First-principles data

crystal, space group, system, functional, work function φ [eV]
Zr6MnGe2, P-62m, "(10-10) surface, ending in Zr over Ge", r2SCAN, 3.55
(1 0 1) TaVW surface, Imma, Ta termination above V, r2SCAN, 4.07
(1 1 0) Sr4Ca5 surface, I4/mmm, Sr2Ca termination above 3 Ca, r2SCAN, 2.61
(1 1 0) Ca7In3O2 surface, Cmmm, "a half-occupied layer of Ca termination above CaO, Ca and In", r2SCAN, 2.66